Simulation summary

compound & space group & system & method & theoretical band gap [eV] & expt. \\
\hline
titanium tantalum niobium carbide TiTa3NbC5 & R3m & [0001] axis strained uniaxially by -1% & RPBE & 0.00 & - \\
Nb2O5 & I4/mmm & - & HSE06@PBE & 2.92 & Nb2O5 (phase not stated): band gap = 3.49 eV (approximate) \\
lead zirconium niobium oxide Pb3ZrNb2O9 & P4mm & - & PBE & 0.00 & - \\
Cd5ZnS5Se & P2 & +3% uniaxial deformation along [001], cell otherwise fixed & HSE06@PBE & 1.83 & - \\
Cu3GeO4 & Cm & lattice parameters set to Sn3GeO4 values & PBE & 0.00 & - \\
lead mercury sulfide PbHgS2 & R3m & - & GW (G0W0@PBE) & 0.75 & - \\
Si3N4 & P63/m & at 20 GPa, started as P63 & HSE06 & 5.97 & Si3N4 (amorphous) at ambient pressure: band gap = 5.0 eV (298 K) \\
ordered Ga0.75Al0.25N & P-43m & +1% uniaxial deformation along [111], cell otherwise fixed & LDA & 2.39 & Ga0.75Al0.25N (alloy): optical gap = 4.2 eV (film, nanostructure, 10 K, approximate absorption edge, waveguide layer in GaN quantum dot heterostructure, photoluminescence excitation) \\
InCoO3 & P4mm & at 6 GPa & r2SCAN & 0.00 & - \\
YSc2InN4 & P1 & - & PBEsol & 0.70 & - \\
wurtzite beryllium oxide & - & (10-10)-plane biaxial strain: +1.6% & PBEsol & 7.15 & unstrained BeO (P63mc): band gap = 10.6 eV \\
Y6ScInN8 & C2/m & +5.4% shear strain between [001] and [010] & LDA & 0.37 & - \\